Simulation summary

TiHfCN [R3m, rhombohedral] was studied in r²SCAN, where its density of states within about 0.2 eV of the Fermi energy equals 0.294 states/eV per atom and its average electron speed at the Fermi level equals 6.783 10⁵ m/s. Within r²SCAN, the (001) surface plane of TaW2 [Fmmm, orthorhombic] (6.7 Å thick layer) is found to have a density of states within about 0.2 eV of the Fermi energy of 0.805 states/eV per atom. Within GGA-PBE, the (001) surface plane of marcasite LiO2 (3.9 Å thick layer) is found to have a density of states within about 0.2 eV of the Fermi energy of 0.591 states/eV per atom. YAg2 [I4/mmm, tetragonal] was studied in LDA, where its density of states within about 0.2 eV of the Fermi energy equals 0.394 states/eV per atom and its average electron speed at the Fermi level equals 5.905 10⁵ m/s. The (0001) surface of D019 Fe3Ge [P63/mmc] (8.3 Å film) was studied in LDA, where its density of states within about 0.2 eV of the Fermi energy equals 1.036 states/eV per atom, its spin polarisation near the Fermi level equals -17.38 % and its maximum spin magnetic moment on a single atom equals 2.101 μ_B. The (10-10) surface plane of SrAs [P-62m, hexagonal] (21.4 Å thick layer) was studied in GGA-PBE (remark: doubtful), where its density of states within about 0.2 eV of the Fermi energy equals 0.143 states/eV per atom. Within GGA-PBE, the (001) surface of rock-salt TaC [Fm-3m] (9.0 Å film) is found to have a density of states within about 0.2 eV of the Fermi energy of 0.315 states/eV per atom. Within LDA, the (110) surface plane of WMo4 [I4/m, tetragonal] (9.9 Å thick layer) is found to have a density of states within about 0.2 eV of the Fermi energy of 0.739 states/eV per atom. The (100) surface plane of LiZrSiP [P4/nmm, tetragonal] (5.3 Å thick layer) was studied in GGA-PBE, where its density of states within about 0.2 eV of the Fermi energy equals 0.718 states/eV per atom. A (100) surface slab of LiAl3 (approx. thickness 10 Å, In instead of the outermost Al) was studied in GGA-PBE, where its density of states within about 0.2 eV of the Fermi energy equals 0.365 states/eV per atom. The (11-20) surface plane of CdSnPBi [R3m, rhombohedral] (6.7 Å thick layer) was studied in GGA-PBE (remark: doubtful), where its density of states within about 0.2 eV of the Fermi energy equals 0.251 states/eV per atom. The (100) surface plane of WTiSi2 [Imm2, orthorhombic] (9.3 Å thick layer) was studied in GGA-PBE, where its density of states within about 0.2 eV of the Fermi energy equals 0.533 states/eV per atom.